Calculated properties

r2SCAN+SOC gives In2ZrF6 (C2/m) (+2% uniaxial strain along [100]) a strain energy of 0.861 meV/atom and a uniaxial stress σ (positive in tension) of 0.700 GPa.

PBEsol gives Nb8V (I4/mmm) a mean atomic volume of 17.0 Å^3/atom.

r2SCAN predicts that ZrCu2Ga (P63/mmc) has a density of states N(E) averaged over approximately EF ± 0.2 eV of 0.421 states/eV per atom.

r2SCAN predicts that LaGaSe2 (P2_1) (at a pressure of 1 GPa) has a lowest zone-center optical phonon frequency (negative if imaginary) of 25.85 cm⁻¹.

PBEsol gives InGa3PAs3 (Amm2) (remark: without LO-TO splitting) an ω_max(Γ) of 312 cm⁻¹.

HSE06 gives Lu3SeS2 (P-3m1) a computed band gap Eg of 0.00 eV.

r2SCAN gives Cs2AuCdI (P4/nmm) (at a pressure of 4 GPa) (remark: without LO-TO splitting) an ω_max(Γ) of 124 cm⁻¹.

PBEsol gives V2AuC (R-3m) a bulk elastic modulus of 213 GPa.

r2SCAN gives YTi2N3 (P-3m1) (remark: without LO-TO splitting) an ω_max(Γ) of 577 cm⁻¹.

r2SCAN gives MnIr5 (Cmmm) an E_f of -0.16 eV atom⁻¹.

HSE06+BSE gives SrPbF4 (R-3m) (constrained to the SrCaF4 lattice) a binding energy E_bind of the lowest momentum-direct exciton of 1.102 eV, an energy of the first bright exciton of 5.101 eV and a n(589 nm) with excitonic effects of 1.849.

PBEsol predicts that CdPbN2 (I-42d) has a C44 of 57.47 GPa, a Hill-averaged Poisson ratio of 0.348, an isotropic aggregate VP of 4.282 km/s, a transverse sound velocity vt of the polycrystalline aggregate of 2.066 km/s and an elastic Debye temperature θD of 270.1 K.